Calculated properties

1. orthorhombic AgCuS (space group No. 63): AFQMC on cohesion (against r2SCAN+rVV10) change in cohesive energy on going from DFT to auxiliary-field QMC -0.33 eV per atom
2. rhombohedral ClMg2N (space group No. 166): AFQMC on cohesion (against r2SCAN) change in cohesive energy on going from DFT to auxiliary-field QMC -0.01 eV per atom
3. tetragonal Be3P2 (space group No. 137): AFQMC on cohesion (against r2SCAN) change in cohesive energy on going from DFT to auxiliary-field QMC -0.09 eV per atom
4. tetragonal GaInN2 (space group No. 122): AFQMC on cohesion (against r2SCAN) change in cohesive energy on going from DFT to auxiliary-field QMC 0.12 eV per atom